DFT results

AlCo in Pm-3m, cubic, oxygen atoms inserted at random interstitial positions, 6.1 for every 100 sites of the host lattice, starting from ferromagnetic order by DFT (PBEsol) (remark: the interstitials may not be on their most stable site; not fully relaxed) => typical O–O nearest-neighbor distance 3.43 angstrom, typical interatomic distance from oxygen to the closest aluminum atom 1.87 angstrom, typical interatomic distance from oxygen to the closest cobalt atom 1.85 angstrom, typical Al–Al nearest-neighbor distance 2.78 angstrom, typical interatomic distance from aluminum to the closest cobalt atom 2.37 angstrom, typical Co–Co nearest-neighbor distance 2.78 angstrom